Computed values

lanthanum orthoantimonate (space group #14), no spin by DFT (r2SCAN) → mass per unit volume 5.85 g/cc, crystal binding energy relative to isolated atoms 5.38 eV per atom
TiMnFe4 (space group #156) by DFT (r2SCAN) → mass per unit volume 7.10 g/cc, energy relative to competing phases 105 meV per atom, crystal binding energy relative to isolated atoms 4.44 eV per atom, total density of states (TDOS) at E_F 0.85 per eV per atom
AgIn5Se8 (space group P-42m) by r²SCAN+rVV10 → mass per unit volume 5.52 g/cc, energy relative to competing phases 6 meV per atom, crystal binding energy relative to isolated atoms 3.34 eV per atom
double perovskite barium nickel tungstate by DFT (r2SCAN) → mass per unit volume 7.74 g/cc, energy relative to competing phases -30 meV per atom, crystal binding energy relative to isolated atoms 5.98 eV per atom
Y3Ir (space group #62) by DFT (r2SCAN) → mass per unit volume 7.01 g/cc, energy relative to competing phases 2 meV per atom, crystal binding energy relative to isolated atoms 5.47 eV per atom, total density of states (TDOS) at E_F 0.98 per eV per atom
Na3BaGe3 (space group #176) by DFT (r2SCAN) → mass per unit volume 3.35 g/cc, energy relative to competing phases 13 meV per atom, crystal binding energy relative to isolated atoms 2.77 eV per atom, total density of states (TDOS) at E_F 0.38 per eV per atom
YSnGe (space group #63) by DFT (r2SCAN) → mass per unit volume 6.49 g/cc, energy relative to competing phases -8 meV per atom, total density of states (TDOS) at E_F 0.40 per eV per atom
Li3Mn2Cl8 (space group C2/m) by r²SCAN+U+rVV10 → mass per unit volume 2.64 g/cc, energy relative to competing phases 39 meV per atom, total density of states (TDOS) at E_F 0.40 per eV per atom
Hf5ZnSnSb2 (space group #63) by DFT (r2SCAN) → mass per unit volume 11.99 g/cc, energy relative to competing phases -12 meV per atom, crystal binding energy relative to isolated atoms 5.17 eV per atom, total density of states (TDOS) at E_F 0.40 per eV per atom
GaTi8N4 (space group #87) by DFT (r2SCAN) → mass per unit volume 5.20 g/cc, energy relative to competing phases 49 meV per atom, crystal binding energy relative to isolated atoms 5.96 eV per atom, total density of states (TDOS) at E_F 0.51 per eV per atom
BaCaSn (space group #62) by r²SCAN+rVV10 → mass per unit volume 4.37 g/cc, energy relative to competing phases -58 meV per atom, crystal binding energy relative to isolated atoms 3.48 eV per atom
UIr2Ge2 (space group #129) by DFT (r2SCAN) → mass per unit volume 14.21 g/cc, energy relative to competing phases -15 meV per atom, crystal binding energy relative to isolated atoms 6.14 eV per atom, total density of states (TDOS) at E_F 0.65 per eV per atom
Ba2LaMn3O7 (space group #47) by DFT (r2SCAN) → mass per unit volume 6.19 g/cc, energy relative to competing phases 15 meV per atom, crystal binding energy relative to isolated atoms 5.56 eV per atom, total density of states (TDOS) at E_F 0.11 per eV per atom
ordered W0.75Mo0.25Se2 (space group #187) by r²SCAN+rVV10 → mass per unit volume 8.57 g/cc, energy relative to competing phases 1 meV per atom, crystal binding energy relative to isolated atoms 5.05 eV per atom
diniobium carbide (space group #164) by DFT (r2SCAN) → mass per unit volume 7.76 g/cc, energy relative to competing phases 10 meV per atom, total density of states (TDOS) at E_F 0.27 per eV per atom [lab value: density 7.85 g/cm³ (Mo2C type, x-ray)]
Sr2PtGa (space group #160) by optB86b-vdW → mass per unit volume 5.57 g/cc, energy relative to competing phases 40 meV per atom, total density of states (TDOS) at E_F 0.88 per eV per atom
NbMoS4 (space group #187) by optB86b-vdW → mass per unit volume 4.79 g/cc, energy relative to competing phases 17 meV per atom, total density of states (TDOS) at E_F 0.44 per eV per atom
ZrAsTe (space group #71) by DFT (r2SCAN) → mass per unit volume 6.74 g/cc, energy relative to competing phases -4 meV per atom, crystal binding energy relative to isolated atoms 4.63 eV per atom, total density of states (TDOS) at E_F 0.12 per eV per atom
tantalum borate (space group #141) by DFT (r2SCAN) → mass per unit volume 8.00 g/cc, energy relative to competing phases -68 meV per atom, crystal binding energy relative to isolated atoms 7.18 eV per atom [lab value: density 7.86 g/cm³ (behierite)]
LaTeF (space group #194) by DFT (r2SCAN) → mass per unit volume 6.49 g/cc, energy relative to competing phases 9 meV per atom, crystal binding energy relative to isolated atoms 5.41 eV per atom
Zn3ScMo2O8 (space group #2) by r²SCAN+U → mass per unit volume 5.73 g/cc, energy relative to competing phases 41 meV per atom
TaW7 (space group Im-3m) by DFT (r2SCAN) → mass per unit volume 18.87 g/cc, energy relative to competing phases 1 meV per atom, total density of states (TDOS) at E_F 0.36 per eV per atom
MnFe2Co (space group #139) by DFT (r2SCAN) → mass per unit volume 7.98 g/cc, energy relative to competing phases 195 meV per atom, crystal binding energy relative to isolated atoms 4.28 eV per atom, total density of states (TDOS) at E_F 0.53 per eV per atom
Mg2GeSiAs4 (space group I-4) by r²SCAN+rVV10 → mass per unit volume 3.92 g/cc, energy relative to competing phases 6 meV per atom, crystal binding energy relative to isolated atoms 3.47 eV per atom
Zr5CuBi3 (space group P63/mcm) by DFT (r2SCAN) → mass per unit volume 9.66 g/cc, energy relative to competing phases -67 meV per atom, crystal binding energy relative to isolated atoms 4.83 eV per atom, total density of states (TDOS) at E_F 0.50 per eV per atom
Sc4SiN3 (space group #194) by DFT (r2SCAN) → mass per unit volume 3.94 g/cc, energy relative to competing phases 70 meV per atom, crystal binding energy relative to isolated atoms 6.17 eV per atom, total density of states (TDOS) at E_F 0.14 per eV per atom
MnFeCoAl (space group #216) by DFT (r2SCAN) → mass per unit volume 6.85 g/cc, energy relative to competing phases 134 meV per atom, crystal binding energy relative to isolated atoms 4.22 eV per atom, total density of states (TDOS) at E_F 0.59 per eV per atom
ZrFe4Si2 (space group Pnnm) by DFT (r2SCAN) → mass per unit volume 6.55 g/cc, energy relative to competing phases 19 meV per atom, crystal binding energy relative to isolated atoms 5.22 eV per atom, total density of states (TDOS) at E_F 0.53 per eV per atom [lab value: ZrFe4Si2 (P42/mnm): density 6.63 g/cm³]
FeSbTe (space group #14) by r²SCAN+rVV10 → mass per unit volume 8.39 g/cc, energy relative to competing phases 65 meV per atom, crystal binding energy relative to isolated atoms 3.42 eV per atom [lab value: density 7.97 g/cm³ (arsenopyrite type, 298 K, X-ray density)]
yttrium(III) telluride (space group #70) by r²SCAN+D4 → mass per unit volume 5.34 g/cc, energy relative to competing phases -95 meV per atom
Cu2SBr (space group #122) by hybrid DFT (HSE06) → mass per unit volume 4.78 g/cc, energy relative to competing phases 78 meV per atom
Ag2HgGeSe4 (space group I-4) by DFT (r2SCAN) → mass per unit volume 6.27 g/cc, energy relative to competing phases 1 meV per atom, crystal binding energy relative to isolated atoms 2.78 eV per atom